crystal; symmetry; system; theory; remark; result
C16H15; P-1; at 0.5 GPa; HSE06+D3(BJ); doubtful: the cell isn't fully relaxed; average volume per atom 8.3 Å^3/atom
Ca2MgCu2; Immm; -; DFT (r2SCAN); -; average volume per atom 22.9 Å^3/atom
Cu3NbV2; P4/mmm; -; DFT (r2SCAN); -; "elastic stiffness coefficient c33 253.1 GPa; elastic stiffness coefficient c44 118.5 GPa; νH 0.339; longitudinal acoustic velocity (polycrystalline average) 5.732 km s⁻¹; vt (polycrystal) 2.827 km s⁻¹; θD from elastic constants 400.0 K"
C6F8O4; P-1; -3% uniaxial strain along [100]; HSE06+D3; -; distance from oxygen to the furthest atom in its first coordination sphere 1.383 Å
Al3Ni2Pt; P4/mmm; -; DFT (PBEsol); -; "spectral reflectance at 589 nm 41.88 %; real part of the complex refractive index at 589 nm 2.572; absorption index k at 589 nm 2.223; real part of the complex refractive index at 193 nm 1.825; absorption index k at 193 nm 2.087"
Ba4PBiS; I4mm; -; hybrid DFT (HSE06); -; average volume per atom 41.6 Å^3/atom
Nb3Ru5Ti2; P4/mmm; -; TM; doubtful: it includes the strain energy of another functional's geometry; formation energy per atom -0.43 eV/atom
Co3Pd2V; C2/m; on the lattice of VCo3Ni2; DFT (PBEsol); -; "mean density of states in a window of roughly ±0.2 eV centred on EF 1.119 states/eV per atom; spin polarisation of the electronic states near the Fermi level 0.59 %; max. atomic spin moment ms 0.100 Bohr magnetons"
Cu2SnTe3; Imm2; at 3 GPa; DFT (r2SCAN); -; "distance from copper to the furthest atom in its first coordination sphere 2.537 Å; volume change -5.042 %"
PtSe4W; R-3m; -; hybrid DFT (HSE06); -; theoretical VBM–CBM gap 0.00 eV
CuNa5O2Te; P4/mmm; +2.4% shear strain between [100] and [001]; HSE06+BSE; -; lowest direct exciton binding energy 1.675 eV
AsMgNi5; P4/mmm; -; DFT (LDA); -; average volume per atom 11.7 Å^3/atom